Calculated properties

Crystal, Symmetry, Case, Method, Remark, Result
hydroxylated m-HfO2(-111) with 2.3 terminal and 2.3 bridging OH groups per nm², -, "band of the C-C stretch of CH bonded to two C (mixed with the bend of CH bonded to two C; skeletal bend at CH bonded to two C; the 3rd highest in wavenumber of 3 such; one mode per cell) at the reacting site after the step OH* + aniline → NHPh* + H2O, 1.3 nm² cell", DFT (PBEsol), such values missed their lab check in r2SCAN+rVV10; the product may have lower forms, harmonic vibrational wavenumber ν̃ 1024 cm⁻¹
c-diindium trioxide, -, "C_{O}-Zn_{In}, charge +3, C1 symmetry, local vibrational mode: the 2nd highest of 3", RPBE at r²SCAN's lattice, "its lab check passed, but had no case like this", ω_harm 1245 cm⁻¹
a-SiO2 surface at a coverage of 4.1 OH/nm², -, "band of the Si-O stretch of OH bonded to Si (mixed with the motion of the slab's own bonds; symmetric Si-O stretch of OH bonded to Si; 4 modes per cell) at the reacting site before the step O-H* + HfCl4 → O-HfCl3* + HCl, 1.5 nm² cell", rev-vdW-DF2, "such values missed their lab check in r2SCAN+rVV10; one small patch, and a learned potential made the glass", intensity-weighted centroid of the harmonic frequencies 929 cm⁻¹
β-trisilicon tetranitride, -, "Hf_{Si}-Si_{N}, charge +4, Cs symmetry, local vibrational mode: the 4th highest of 4 found about its light atoms, mostly of atoms other than the defect's Si, in a phonon gap", r2SCAN meta-GGA, "its lab check passed, but had no case like this; further local modes may be missing; may lie within the host's longitudinal optical band", ω_harm 764 cm⁻¹
(2×1)-reconstructed Si(100) surface with each dimer atom capped by a single H, -, "band of the Si-H stretch of SiH bonded to three Si (one mode per cell) at the reacting site before the step Si-H* + Si(nPr)(OMe)3 → Si-Si(nPr)(OMe)2* + MeOH, 1.2 nm² cell", rev-vdW-DF2, -, harmonic vibrational wavenumber ν̃ 2081 cm⁻¹
corundum (aluminum(III) oxide), -, "C_{Al}-V_{O}, charge +3, C1 symmetry, local vibrational mode: the 2nd highest of 3", r2SCAN meta-GGA, "its lab check passed, but had no case like this", ω_harm 1442 cm⁻¹; vibrational frequency in the harmonic approximation with the defect's C labelled as ¹³C rather than ¹²C 1401 cm⁻¹
GaN(10-10) fully covered with Ga–OH and N–H groups (one adsorbate per top-layer Ga or N), -, "band of the Ga-O stretch of OH bonded to Ga (mixed with the antisymmetric Ga-N stretch of NH bonded to three Ga; skeletal bend at NH bonded to three Ga; 6 modes per cell), 1.0 nm² cell", r²SCAN+rVV10, -, intensity-weighted centroid of the harmonic frequencies 648 cm⁻¹; ω_harm (D in place of H) 626 cm⁻¹
germanium, -, "Si_{Ge}-H_{i}, at the measured lattice, charge -1, C3v symmetry, local vibrational mode: the 3rd highest of 3, 2-fold degenerate", HSE06 hybrid DFT, the cell may be too small, "ω_harm (64-site cell, 1 k-point) 416 cm⁻¹"
ordered Hf0.5Zr0.5O2, Pc, "F_{O}-H_{i}, polar orthorhombic phase, Hf and Zr in alternate (001) planes, charge 0, at a 3-fold site of O, C1 symmetry, local vibrational mode: the highest of 3", HSE06 at r²SCAN's lattice, -, "ω_harm (96-site cell, 1 k-point) 1542 cm⁻¹"
gaseous SnFCl2⁻, -, "singlet, anion of: dichlorofluorotin", ωB97X-D3(BJ), -, harmonic vibrational frequency of mode 1 of 6 (ascending order) 101 cm⁻¹; harmonic vibrational frequency of mode 2 of 6 (ascending order) 138 cm⁻¹; harmonic vibrational frequency of mode 3 of 6 (ascending order) 156 cm⁻¹; harmonic vibrational frequency of mode 4 of 6 (ascending order) 277 cm⁻¹; harmonic vibrational frequency of mode 5 of 6 (ascending order) 298 cm⁻¹; harmonic vibrational frequency of mode 6 of 6 (ascending order) 516 cm⁻¹
indium gallium zinc oxide, P2/m, "N_{O}-W_{In}, Ga and Zn ordered in rows, charge +2, Cs symmetry, local vibrational mode: the only one, mainly a stretch of W-N", r2SCAN meta-GGA, "its lab check passed, but had no case like this", ω_harm 918 cm⁻¹; ν̃_harm (¹⁴N → ¹⁵N at the defect's N) 891 cm⁻¹
m-zirconium(IV) oxide, -, "C_{O}-C_{O}, charge +4, at a 3-fold site of O, C1 symmetry, local vibrational mode: the 2nd highest of 3", HSE06 at r²SCAN's lattice, "its lab check passed, but had no case like this", ω_harm 1123 cm⁻¹